Calculated properties

Mg₂Ge₂PN₃ in C2, no. 5 / PET-OMAD-S (machine-learned potential) / vt (polycrystal) 3.739 km s⁻¹ / θD from elastic constants 518.1 K
Sr₂IrRuFe₂Ge₄ in C222, no. 21 / MACE-MPA-0 (machine-learned potential) / vt (polycrystal) 2.300 km s⁻¹ / θD from elastic constants 284.1 K
Ta₄CrRu₃N₄ in I4mm, no. 107 / PET-OMat-S (machine-learned potential) / vt (polycrystal) 3.137 km s⁻¹ / θD from elastic constants 455.7 K
Ta4RhAu3 in I4/mmm / PET-OMat-S (machine-learned potential) / vt (polycrystal) 2.193 km s⁻¹ / θD from elastic constants 283.8 K
Ag₂ZnSiSe₃S in Pmn2₁, no. 31 / DFT (PBEsol) / vt (polycrystal) 1.897 km s⁻¹ / θD from elastic constants 224.9 K
La₃AsP in C2/m, no. 12 / MACE-MPA-0 (machine-learned potential) / vt (polycrystal) 1.682 km s⁻¹ / θD from elastic constants 174.8 K
WRu₃ in Pmmn, no. 59 / DFT (PBEsol) / vt (polycrystal) 3.535 km s⁻¹ / θD from elastic constants 487.4 K
Cs4Ag2CuAuTe4 in Imm2 / DFT (PBEsol) / vt (polycrystal) 1.608 km s⁻¹ / θD from elastic constants 163.0 K
YInO₃ (yttrium indium oxide) in Pna2₁, no. 33 / DFT (PBEsol) / vt (polycrystal) 2.980 km s⁻¹ / θD from elastic constants 423.6 K
Cs₅HBr₃F in Cm, no. 8 / DFT (PBEsol) / vt (polycrystal) 1.167 km s⁻¹ / θD from elastic constants 114.0 K / hole eff. mass (directional harmonic avg.) 1.529 m_e
TiNb₃Al₄ in Pm, no. 6 / PET-OMAD-S (machine-learned potential) / vt (polycrystal) 3.350 km s⁻¹ / θD from elastic constants 439.1 K
Ba₄MgCdBi₄ in Cm, no. 8 / SevenNet-l3i5 (machine-learned potential) / vt (polycrystal) 1.037 km s⁻¹ / θD from elastic constants 99.68 K
ZnInGaTe₂S₂ in P1, no. 1 / MACE-MPA-0 (machine-learned potential) / vt (polycrystal) 1.984 km s⁻¹ / θD from elastic constants 215.5 K
CdMg₃S₃Se in Pmm2, no. 25 / PBEsol+D3(BJ)-ATM / vt (polycrystal) 2.245 km s⁻¹ / θD from elastic constants 263.9 K
Co₃CuAl₂ in P4mm, no. 99 / DFT (PBEsol) / vt (polycrystal) 3.502 km s⁻¹ / θD from elastic constants 517.6 K
Rb₂LaBiTe₄ in P2/m, no. 10 / DFT (PBEsol) / vt (polycrystal) 1.618 km s⁻¹ / θD from elastic constants 158.5 K
Pb₃Si₅ in Pmm2, no. 25 / DFT (PBEsol) / vt (polycrystal) 1.746 km s⁻¹ / θD from elastic constants 196.1 K
Sn₇Ge₆PbSi₂ in Pm, no. 6 / SevenNet-l3i5 (machine-learned potential) / vt (polycrystal) 1.670 km s⁻¹ / θD from elastic constants 181.8 K
Mn₂RuC₆P₆ in P3̄1m, no. 162 / DFT (PBEsol) (remark: not the ground state) / vt (polycrystal) 1.420 km s⁻¹ / θD from elastic constants 180.0 K
PdPt₅Cu₂ in I4/mmm, no. 139 / EAM (force field) / vt (polycrystal) 1.887 km s⁻¹ / θD from elastic constants 263.6 K
Sc₂SSe₂ in C2/m, no. 12 / DFT (PBEsol) / vt (polycrystal) 3.004 km s⁻¹ / θD from elastic constants 352.4 K
Cd₂Hg₄SeS₅ in Cm, no. 8 / Stillinger-Weber (force field) / vt (polycrystal) 2.019 km s⁻¹ / θD from elastic constants 228.3 K
Na₄Ag₂BrCl₅ in Cmmm, no. 65 / PET-OMat-S+D3(BJ) (machine-learned potential) / vt (polycrystal) 1.988 km s⁻¹ / θD from elastic constants 236.5 K
Ti₈Al₂BiSb in P1̄, no. 2 / PET-OMAD-S (machine-learned potential) / vt (polycrystal) 3.240 km s⁻¹ / θD from elastic constants 414.8 K
PdPtNi₈ in P4/m, no. 83 / EAM (force field) / vt (polycrystal) 2.508 km s⁻¹ / θD from elastic constants 370.9 K
Nb₂Mn₃Si in R3̄m, no. 166 / DFT (PBEsol) / vt (polycrystal) 3.624 km s⁻¹ / θD from elastic constants 513.0 K
AlGa₃SiO₈ in Cm, no. 8 / MACE-MPA-0 (machine-learned potential) / vt (polycrystal) 4.301 km s⁻¹ / θD from elastic constants 650.7 K
KRbAg2O4 in Amm2 / MACE-MPA-0 (machine-learned potential) / vt (polycrystal) 1.904 km s⁻¹ / θD from elastic constants 228.7 K
MgTaCu₂ in Pmmm, no. 47 / r2SCAN meta-GGA / vt (polycrystal) 2.353 km s⁻¹ / θD from elastic constants 318.6 K
LaYV₂O₈ in I4̄m2, no. 119 / DFT (PBEsol) / vt (polycrystal) 3.031 km s⁻¹ / θD from elastic constants 420.7 K
Be2Hg2SeS3 in Pm / DFT (PBEsol) / vt (polycrystal) 2.197 km s⁻¹ / θD from elastic constants 271.0 K
Rh₄As₄SeS₃ in Cm, no. 8 / MACE-MPA-0+D3(BJ) (machine-learned potential) / vt (polycrystal) 3.320 km s⁻¹ / θD from elastic constants 428.3 K